First-principles data

the conversion of adsorbed dicarbonyl(cyclopentadienyl)ethylruthenium to Ru(C2H4)Cp(CO)2* + H* on Ru(10-15) precovered by 4.1 C₂H₅ per nm² (supercell area of 1.69 nm²) was studied in harmonic transition-state theory on RPBE//rev-vdW-DF2 (remark: may be too fast, as any rise to the separated fragments isn't counted; the reactant is unbound in this method, so this means little), where its log10 kf(200 °C) in s⁻¹ equals 0.8, its log10 kf(300 °C) in s⁻¹ equals 2.9 and its log10 kf(400 °C) in s⁻¹ equals 4.4.

the elementary step CH₂CHCH(CH₂)O* + O* → CH₂CCH(CH₂)O* + OH* on Rh(100) was studied in harmonic transition-state theory on RPBE//rev-vdW-DF2, where its log₁₀(k1/s⁻¹), forward step, per site with θ = 1 for each adsorbed reactant, T = 200 °C equals 0.4, its log₁₀(k1/s⁻¹), forward step, per site with θ = 1 for each adsorbed reactant, T = 300 °C equals 2.6, its log₁₀(k1/s⁻¹), forward step, per site with θ = 1 for each adsorbed reactant, T = 400 °C equals 4.1 and its log10 of the reverse rate constant in s⁻¹ at 300 °C, per site at unit coverages equals 3.7.

the reaction Ir(Cp)* + O* → Ir* + cyclo[CH(O)CHCHCHCH]* on Ir(100) was studied in harmonic transition-state theory on RPBE//rev-vdW-DF2 (remark: the saddle is only one stage's, and another may be higher; DFT didn't follow the whole path; the saddle is mainly another motion than the bond's breaking), where its log₁₀(k1/s⁻¹), forward step, per site with θ = 1 for each adsorbed reactant, T = 200 °C equals -12.7, its log₁₀(k1/s⁻¹), forward step, per site with θ = 1 for each adsorbed reactant, T = 300 °C equals -8.5, its log₁₀(k1/s⁻¹), forward step, per site with θ = 1 for each adsorbed reactant, T = 400 °C equals -5.6 and its log10 of the reverse rate constant in s⁻¹ at 300 °C, per site at unit coverages equals 4.3.